Computed values

When Ag2 Sb2 Sr1 (P4/nmm, #129) is calculated with HSE06, the theoretical band gap in the presence of spin-orbit coupling is 0.00 eV.
We ran r2SCAN on ScTaPt2 (Amm2) and found that its theoretical band gap in the presence of spin-orbit coupling is 0.00 eV.
When In3 Ir2 Ti3 (P-62m, #189) is calculated with r2SCAN, the theoretical band gap in the presence of spin-orbit coupling is 0.00 eV.
When I1 Se8 Ta2 (I422, #97) is calculated with HSE06, the theoretical band gap in the presence of spin-orbit coupling is 0.00 eV. As measured, I1 Se8 Ta2 (I422) has a band gap of 0.26 eV (full Peierls gap, below 263 K transition, resistivity vs temperature).
We ran HSE06 on As1 Bi3 La4 (Cmmm, #65) and found that its theoretical band gap in the presence of spin-orbit coupling is 0.00 eV.
We ran r2SCAN on W2Cr3Mn (R-3m) and found that its theoretical band gap in the presence of spin-orbit coupling is 0.00 eV.
When Pt1 S3 Se2 Y6 (C2/m, #12) is calculated with HSE06, the theoretical band gap in the presence of spin-orbit coupling is 0.00 eV.
When Pt1 Rh2 (Pnma, #62) is calculated with r2SCAN, the theoretical band gap in the presence of spin-orbit coupling is 0.00 eV.
We ran r2SCAN on Au1 Ca1 Sb1 (P6_3mc, #186) and found that its theoretical band gap in the presence of spin-orbit coupling is 0.00 eV.
We ran r²SCAN+rVV10 on In1 Se2 Sn1 (R-3m, #166) and found that its theoretical band gap in the presence of spin-orbit coupling is 0.00 eV.
When Hf1 Pd2 Sb1 (P4/mmm, #123) is calculated with r2SCAN, the theoretical band gap in the presence of spin-orbit coupling is 0.00 eV.
We ran r²SCAN+U on Bi5 Co1 Fe4 O15 (P1, #1) and found that its theoretical band gap in the presence of spin-orbit coupling is 2.11 eV.
We ran r2SCAN on Hf5 P6 (C2/m, #12) and found that its theoretical band gap in the presence of spin-orbit coupling is 0.00 eV.
We ran r2SCAN on Ce4 Co2 Sn5 (C2/m, #12) and found that its theoretical band gap in the presence of spin-orbit coupling is 0.00 eV.
When Ca2Ni4IrGe3 (P-4m2) is calculated with r2SCAN, the theoretical band gap in the presence of spin-orbit coupling is 0.00 eV.
We ran r²SCAN+rVV10 on Bi1 La4 N1 Te1 (Cmcm, #63) and found that its theoretical band gap in the presence of spin-orbit coupling is 0.00 eV.
We ran r2SCAN on Fe3 Ir12 Mo1 (P4/mmm, #123) and found that its theoretical band gap in the presence of spin-orbit coupling is 0.00 eV.
We ran r2SCAN on Cs2AlTe3O12 (R-3m) and found that its theoretical band gap in the presence of spin-orbit coupling is 0.00 eV.
We ran r2SCAN on Mg1 Pt3 Sb4 Sr2 (P-4m2, #115) and found that its theoretical band gap in the presence of spin-orbit coupling is 0.00 eV.
We ran r2SCAN on ZrAl3-type Pd3Tl (I4/mmm, #139) and found that its theoretical band gap in the presence of spin-orbit coupling is 0.00 eV.
We ran r2SCAN on YPd3Au3 (R-3) and found that its theoretical band gap in the presence of spin-orbit coupling is 0.00 eV.
We ran r2SCAN on Cu3 Ru6 Sb8 (P-3m1, #164) and found that its theoretical band gap in the presence of spin-orbit coupling is 0.00 eV.
We ran r²SCAN+rVV10 on Bi3 Gd5 (P6_3/mcm, #193) and found that its theoretical band gap in the presence of spin-orbit coupling is 0.00 eV.
We ran r2SCAN on Ru2 Ta1 Zr1 (P4/mmm, #123) and found that its theoretical band gap in the presence of spin-orbit coupling is 0.00 eV.